Simulation summary

formula; symmetry; method; volume per atom [Å3/atom]
FeAuSe2; Ibam; r2SCAN+rVV10; 22.6
cubic Ti-W-Mn compound TiW₃Mn₄; Im3̄m, No. 229; DFT-r2SCAN; 13.1
trigonal indium titanium nitride (InTi₂N₃); P3̄m1, No. 164; DFT-r2SCAN; 10.5
triclinic ruthenium vanadium oxide (RuV₂O₅); P1, No. 1; r2SCAN+U; 10.3